Calculated properties

[ωB97X-D3(BJ)] gaseous PH2(NHtBu), name: (tert-butylamino)phosphine: centre-to-ligand P–H distance = 1.428 Å, internuclear separation R(P–N) = 1.692 Å, angle subtended at P by two H atoms = 93 degrees, smallest ∠(H–P–N) = 101 degrees, max. bond angle H-P-N = 104 degrees
[PBE0-D3(BJ)] gaseous PH2(OSiMe3): P-H bond distance, center to ligand = 1.431 Å, P-O bond distance, center to ligand = 1.630 Å, IAO atomic charge at the P center = 0.50 e, Bader charge of the central P atom = 1.83 e
[ωB97X-D3(BJ)] gaseous PH(OMe)⁻, singlet, anion of: hydrido(methoxo)phosphorus: centre-to-ligand P–H distance = 1.442 Å, internuclear separation R(P–O) = 1.734 Å, bond angle ∠(H–P–O) = 96 degrees
[ωB97X-D3(BJ)] gaseous PHBr, name: bromohydridophosphorus: internuclear separation R(P–H) = 1.420 Å, internuclear separation R(P–Br) = 2.194 Å, bond angle ∠(Br–P–H) = 95 degrees
[ωB97X-D3(BJ)] gaseous PH(SiH3)⁻, singlet, anion of: hydrido(silyl)phosphorus: centre-to-ligand P–H distance = 1.429 Å, internuclear separation R(P–Si) = 2.172 Å, bond angle ∠(H–P–Si) = 92 degrees
[ωB97X-D3(BJ)] gaseous PH(SiH3), name: hydrido(silyl)phosphorus: centre-to-ligand P–H distance = 1.421 Å, internuclear separation R(P–Si) = 2.240 Å, bond angle ∠(H–P–Si) = 92 degrees
[ωB97X-D3(BJ)] gaseous PH2Et⁺, doublet, cation of: ethylphosphine: centre-to-ligand P–H distance = 1.403 Å, centre-to-ligand P–C distance = 1.794 Å, smallest ∠(C–P–H) = 113 degrees, max. bond angle C-P-H = 114 degrees, angle subtended at P by two H atoms = 108 degrees
[PBE0-D3(BJ)] gaseous PH2(SH): P-H bond distance, center to ligand = 1.419 Å, P-S bond distance, center to ligand = 2.118 Å, IAO atomic charge at the P center = 0.12 e, Bader charge of the central P atom = 1.38 e